Calculated properties

Q: What does PBEsol give for a single Hf adatom on Mo(100) (remark: probably depends on the cell's size)?
A: The distance to the nearest Mo atom (at its lowest site) is 2.68 Å, the height above the clean surface's outermost atom (at its lowest site) is 1.56 Å, the Bader charge (at its lowest site) is 0.48 e and the magnitude of its Hirshfeld spin moment (at its lowest site) is 0.00 μB.